Computed values

crystal & symmetry & system & functional & result \\
\hline
MnCoRhGa(110) slab & F-43m & MnCoRhGa-terminated, with MnCoRhGa beneath & r²SCAN & atom-projected moment m of the Mn atoms closest to the surface 3.94 μ_B; atom-projected moment m of the Co atoms closest to the surface 1.68 μ_B \\
InZr4N3(10-11) slab & P63/mmc & In-terminated, with Zr, Zr, N, ZrN, In, N, Zr, Zr, Zr (out of ZrN), Zr, N, N, N and ZrN beneath and, on the other side, Zr-terminated, with N (out of ZrN), In, Zr, Zr, Zr, N, N, ZrN, Zr, In, N and Zr beneath & r²SCAN & mean surface excess energy per unit area 1.88 J m⁻²; average of the principal surface stresses (mean of both faces, tension positive) 3.2 N/m \\